DFT results

near-interfacial V_O with a neighboring 2 O → 2 N substitution in the a-SiO₂/a-InGaZnO₄ stack (model 2), 3.2 Å into the a-InGaZnO₄ from interface 1 | HISS (remark: one site in one model; the glass itself may hold the carrier; involves a charge at which two N have bonded as N2 or its anion; the defect moves or rebonds away from this site; a nearby site is lower; a lower state of another sort isn't counted; includes a wider rearrangement of the stack; an unsure charge correction; the same calculation in HSE06 missed its lab check) | +6/0 CTL referenced to the VBM of amorphous InGaZnO₄ 3.15 eV
pristine bixbyite Y₂O₃(111), etch step CH3Cl(g) → CH3 (on 1 O) + Cl (on 3 Y) (CH3Cl breaking its C-Cl bond), simulation box with 1.94 nm² in-plane area | r2SCAN+rVV10 (remark: not checked against measurements; a lower path may exist) | activation barrier relative to the adsorbed reactants 1.40 eV | transition-state energy minus the sum of the isolated reactant energies 0.48 eV | backward activation energy E_a,b 3.70 eV
CoAl in Pm-3m, randomly placed interstitial O atoms, 2.8 per 100 lattice sites, begun with parallel moments, atoms at rest, averaged over directions, two spin channels in parallel | r2SCAN + Kubo-Greenwood on PBEsol geometries (remark: not checked against measurements; spin mixing could raise it; some moments ended antiparallel, which may not be the lowest order; the interstitials may not be on their most stable site; another site could change it twofold or more; this functional tends to overestimate metals' moments) | ρ_res 94.7 micro-ohm cm | specific residual resistivity of the defects ρ_0/c 33 μΩ cm per % of sites
Cl in place of O in a stack of (010) monoclinic HfO₂ between (110) Mo electrodes, site in the monoclinic-phase HfO₂ film with 3 Hf bonds, 9.9 Å from the electrode's outermost plane at interface 1, 9.4×10¹³ cm⁻² | HSE06 (remark: one site in one model) | stable charge state for E_F at the electrode Fermi level 1 e | number of electrons transferred from the defect to the electrode (Bader) 0.22 | shortest bond distance from the Cl atom, to a neighboring Hf 2.400 angstrom | net Bader charge of the Cl atom -0.69 e